We ran r2SCAN meta-GGA on Ba₂ThRuO₆ (space group C2/m, No. 12) and found that its electron mass (at 26° from [101]) is 14 m_e, its electron mass (along b) is 16 m_e and its electron mass (at 9° from [10−1]) is 21 m_e.

We ran r2SCAN+rVV10 on Na₂AgAcCl₆ (space group R3, No. 146) and found that its electron mass (in the ab plane) is 0.45 m_e and its electron mass (along c) is 0.47 m_e.

When Ca₃ZnON₂ (space group P4/mmm, No. 123) is calculated with r2SCAN meta-GGA, the electron mass (in the ab plane) is 0.82 m_e and the electron mass (along c) is 3.2 m_e.

We ran r2SCAN+rVV10 on NaICl4 (space group C2/c) and found that its electron mass (at 7° from a) is 1.1 m_e, its electron mass (along b) is 5.9 m_e and its electron mass (at 7° from the normal to the ab plane) is 20 m_e.

When Nd₂Hf₂O₅S₂ (space group I4/mmm, No. 139) is calculated with r2SCAN meta-GGA, the electron mass (in the ab plane) is 0.38 m_e and the electron mass (along c) is 34 m_e.

We ran r2SCAN meta-GGA on Na₃MnRh₃S₈ (space group R3̄m, No. 166) and found that its electron mass (in the ab plane) is 0.74 m_e and its electron mass (along c) is 1.2 m_e.

We ran r2SCAN meta-GGA on MgIn₂SnO₆ (space group R3, No. 146) and found that its electron mass (in the ab plane) is 0.25 m_e and its electron mass (along c) is 0.26 m_e.

When Mn₃O₄F₂ (space group P1, No. 1) is calculated with r2SCAN+U, the electron mass (at 23° from a) is 1.4 m_e, the electron mass (at 15° from [1−10]) is 3.3 m_e and the electron mass (at 4° from the normal to the ab plane) is 5.0 m_e.

When Li₂CaZrSe₄ (space group P2/m, No. 10) is calculated with r2SCAN meta-GGA, the electron mass (along b) is 0.26 m_e, the electron mass (along [101]) is 0.73 m_e and the electron mass (at 3° from [10−1]) is 4.6 m_e.

When TaVFe₂Sb₂ (space group Pm, No. 6) is calculated with r2SCAN meta-GGA, the electron mass (at 4° from the normal to the ab plane) is 0.47 m_e, the electron mass (along b) is 0.51 m_e and the electron mass (at 4° from a) is 0.56 m_e.

When TiVO₃ (space group R3c, No. 161) is calculated with r2SCAN+U, the electron mass (in the ab plane) is 4.7 m_e and the electron mass (along c) is 3.6 m_e.

When K3NO4 (space group Pnma) is calculated with r2SCAN meta-GGA, the electron mass (along c) is 0.56 m_e, the electron mass (along b) is 0.59 m_e and the electron mass (along a) is 0.62 m_e.

When TlOsOCl₄ (space group C2/m, No. 12) is calculated with r2SCAN+rVV10, the electron mass (at 2° from c) is 1.3 m_e, the electron mass (at 2° from the normal to the bc plane) is 2.5 m_e and the electron mass (along b) is 7.5 m_e.

We ran r2SCAN+U on Li2TlCrF6 (space group C2/c) and found that its electron mass (at 10° from [101]) is 1.9 m_e, its electron mass (at 8° from [10−1]) is 5.9 m_e and its electron mass (along b) is 7.0 m_e.

We ran r2SCAN+U+rVV10 on PbHgMn₂Cl₈ (space group P2/m, No. 10) and found that its electron mass (at 11° from [10−1]) is 0.75 m_e, its electron mass (at 8° from [101]) is 1.2 m_e and its electron mass (along b) is 1.9 m_e.

When C₁₄H₂₀Br₃IN₂ (space group C2/c, No. 15) is calculated with r2SCAN+rVV10, the electron mass (along [101]) is 12 m_e.